{"compound": "PdC", "space_group": "P3, trigonal", "method": "r2SCAN+rVV10", "theoretical density [g/cm^3]": 8.15, "decomposition energy (negative if stable) [meV per atom]": 65, "cohesive energy (E_coh) [eV per atom]": 6.01, "electronic DOS g(E_F) [per eV per atom]": 0.65}
{"compound": "CoPd7S2", "space_group": "P1, triclinic", "method": "r2SCAN meta-GGA", "E_form [eV per atom]": -0.2}
{"compound": "Sr4NiO5", "space_group": "Pmmn", "method": "r2SCAN+U", "E_form [eV per atom]": -2.6}
{"compound": "LiNbO3-type ZnSnO3", "space_group": "R3c", "system": "(01-15) surface", "method": "r2SCAN meta-GGA", "remark": "may be polar", "surface formation energy [J m⁻²]": 1.6}